With DFT-HSE06, we obtain for tetragonal BiCr2GdO8 (space group #119) a calculated band-gap energy of 1.2 eV.
With DFT-r2SCAN, we obtain for the (0 0 1) facet of monoclinic Cu3La4Si (space group #6) a surface energy of 0.9 J m⁻².
With DFT-HSE06, we obtain for Ra4GeSiS8 (space group Pmc21) a calculated direct gap E_g^dir of 3.68 eV.
Calculations on CsGaP (space group P21/c) with r²SCAN+rVV10 yield a shear modulus G of 14 GPa and an elastic modulus (E) of 35 GPa.